Computed values

MoS2, P substituting for S in a sheet, 1 in 24 | DFT (PBEsol) | substitution energy E_sub: 2.09 eV
TaTiSi2 [Cmmm, #65] | PW91 (remark: doubtful) | mean magnitude of the group velocity on the Fermi surface: 4.440 10⁵ m/s
cotunnite-type CaH2 [Pnma], Lu substituting for Ca, 1 in 8 | HSEsol (remark: doubtful) | total spin magnetic moment of the cell: 0.499 μ_B | maximum local spin moment: 0.046 μ_B
ZrPtS2Se2 [Pm], sheet, 1 layer | PBE+D3(BJ) (remark: doubtful) | electron affinity χ: 4.87 eV